DFT results

Task: estimate the r²SCAN+D3(BJ) result for CsRbNa2Se2 in P4mm.
Answer: hole effective mass (harmonic mean over directions) 1.153 m₀

Q: What does r²SCAN give for YLaO3 in #11?
A: The crystallographic density Dx is 4.897 g cm⁻³, the mean nearest-neighbour (NN) spacing is 2.213 Å, the unit-cell parameter a is 5.818 Å, the lattice parameter b is 3.965 Å, the c lattice constant is 8.256 Å and the lattice parameter β (conventional cell) is 100.8 °.

Task: estimate the GGA-PBEsol result for CuAuPtTi in #119 (remark: doubtful).
Answer: basal-plane resistivity due to electron-phonon scattering at room temperature 47.99 uOhm cm, ρc (phonon-limited, 300 K) 84.23 uOhm cm, e-ph coupling constant 0.208 and electron mean free path at room temperature 10.72 nm

Task: estimate the TM result for V4IrAu in P4/mmm (remark: doubtful: the cell isn't fully relaxed).
Answer: electronic density of states near the Fermi level (within about 0.2 eV) 1.519 states/eV per atom